First-principles data

| crystal | space group | method | result |
|---|---|---|---|
| Ti5NbZn2 | I4/mmm | r2SCAN | absorption of a small sphere in water (400 to 700 nm) 14 μm²/μm³; absorption of a small sphere in water (700 to 1350 nm) 5.4 μm²/μm³ |
| MnTa2S6 | C2/m | r2SCAN+rVV10 | cohesive energy with spin-orbit coupling 5.21 eV/atom |
| rhombohedral francium cerium selenide (FrCeSe<sub>2</sub>) | R-3m, No. 166 | r2SCAN+rVV10 | largest spin moment within a sphere 1.02 μB |
| rhombohedral BaTa<sub>2</sub>O<sub>3</sub>(AsO<sub>4</sub>)<sub>2</sub> | R-3m, No. 166 | HSE06 | theoretical least direct gap 4.42 eV; theoretical band gap with spin-orbit coupling 4.35 eV; theoretical least direct gap with spin-orbit coupling 4.35 eV |